Task: estimate the DFT (r2SCAN) result for cleavage along the (10-10) plane of Mg [P63/mmc] (cleaved between atomic layers spaced 1.83 Å apart).
Answer: areal density of broken bonds 36.8 per nm² and longitudinal elastic constant normal to the plane 71 GPa